m-hafnium oxide, Ir incorporated on the Hf sublattice (IrHf), spin state with total moment 0 μB for defect charge -1 and 1 μB for defect charge -2 by HISS (remark: a lower electronic state was found; one charge is never the lowest (negative U); such values missed their lab check) → vertical excitation energy from the defect level to the CBM, initial charge state -2 4.45 eV